Computed values

Calculations on the third saddle point on the path by which the HF2⁻ anion cleaves the Si–N bond of the silicon nitride model compound SiH(OH)2-NHSiH3 in water (3 further explicit waters, etchant at 1 mol/L, associative path; at this point: Si-N breaks) with B3LYP-D4/C-PCM yield a Si-N distance (bond to the leaving group) of 2.886 Å and a magnitude of the imaginary frequency of 115 cm-1.

Calculations on the intermediate in the aqueous cleavage of the Si-N bond of Si(OH)3-NHSiH3 (a cluster model of silicon nitride) by water (helped by HF) (3 further explicit waters, etchant at 1 mol/L, associative path; at this point: adduct) with B3LYP-D4/C-PCM yield a Si-N distance (bond to the leaving group) of 1.964 Å.

Calculations on the first transition state in the aqueous cleavage of the Si-N bond of Si(NHSiH3)(OH)2-NHSiH3 (a cluster model of silicon nitride) by acid hydrolysis with H3O⁺ (3 further explicit waters, etchant at 1 mol/L, associative path; at this point: Si-O forms) with B3LYP-D4/C-PCM yield a Si-N distance (bond to the leaving group) of 1.710 Å, a magnitude of the imaginary frequency of 103 cm-1, a Si-O distance (forming bond) of 2.285 Å and an angle between the forming bond and the bond to the leaving group of 83 degrees.

Calculations on the second intermediate in the aqueous cleavage of the Si-N bond of Si(CH3)2(NH2)-NHSiH3 (a cluster model of SiCN) by water (helped by H3PO4) (3 further explicit waters, etchant at 1 mol/L, associative path; at this point: adduct) with B3LYP-D4/C-PCM yield a Si-N distance (bond to the leaving group) of 2.084 Å, a Si-O distance (new bond) of 1.673 Å and an angle between the new bond and the bond to the leaving group of 90 degrees.